DFT results

With r2SCAN+rVV10, we obtain for I4/mcm TiSb2(101) on P63/mmc SrAgP(10-10) (remark: this method failed a lab check: work of separation) a work of separation of 1.03 J/m².
With r2SCAN+rVV10 with HSE06 band edges, we obtain for I4/mmm ZrH2(101) on R32 Ga7Te10(01-12) (remark: this method failed a lab check: a barrier's change between two metals on one substrate) an electron barrier of 1.01 eV and a hole barrier of 0.48 eV.
With HSE06 + SOC, we obtain for the interface of InAs0.625P0.375 with In0.25Al0.75As0.625P0.375, strained to InP (001) an electron barrier from the first layer into the second of 0.639 eV, a hole barrier from the first layer into the second of 0.310 eV, a theoretical first layer's gap of 0.697 eV and a theoretical second layer's gap of 1.646 eV.
With r2SCAN, we obtain for Ag in Co at 900 K a free energy of segregation to grain boundaries of -0.722 eV, a segregation energy at the deepest site of -1.227 eV and a volume added per dissolved atom of 6.202 Å³.